With r2SCAN+rVV10, we obtain for C4H32N2O20P4Zn (P-1) a formation enthalpy of -1.10 eV per atom.
With r2SCAN, we obtain for NaPdPb (Fmmm) a formation enthalpy of -0.34 eV per atom.
Calculations on BaSrAg3 (Cmcm) with r2SCAN yield a formation enthalpy of -0.28 eV per atom.
Calculations on Cs3Ca2Br7 (I4/mmm) with r2SCAN+rVV10 yield a formation enthalpy of -2.22 eV per atom.
Calculations on V6PtSn (Pm-3) with r2SCAN yield a formation enthalpy of -0.27 eV per atom.
Calculations on Ta2ZnC (P63/mmc) with r2SCAN yield a formation enthalpy of -0.45 eV per atom.
With r2SCAN, we obtain for Pd8AuBi2 (Imm2) a formation enthalpy of -0.15 eV per atom.
With r2SCAN+rVV10, we obtain for C9H12LiNO3 (P-1) a formation enthalpy of -0.39 eV per atom.
With r2SCAN, we obtain for Zr3SnN (Cmcm) a formation enthalpy of -1.14 eV per atom.
Calculations on K2VPN4 (I-4) with r2SCAN yield a formation enthalpy of -0.87 eV per atom.
With r2SCAN, we obtain for BaPtGe2 (Cmcm) a formation enthalpy of -0.77 eV per atom.
With r2SCAN, we obtain for Hf2CoIrSb2 (Pm) a formation enthalpy of -0.85 eV per atom.
Calculations on CrBrCl (Cm) with r2SCAN+U+rVV10 yield a formation enthalpy of -1.15 eV per atom.
Calculations on NaSn2IBr4 (C2/m) with r2SCAN+rVV10 yield a formation enthalpy of -0.99 eV per atom.
Calculations on FeCuSb4 (P2/m) with r2SCAN yield a formation enthalpy of 0.09 eV per atom.
With r2SCAN+U, we obtain for CrAsO4 (Cmcm) a formation enthalpy of -1.81 eV per atom. As measured, CrAsO4 (phase not stated) has a formation enthalpy of -1062.1 kJ/mol, or -1.8347 eV/atom (298.15 K).